Calculated properties

At the PBE+U level, Ba2CaMn3O9 (Cmm2) shows a net moment of 0.6 μB per atom.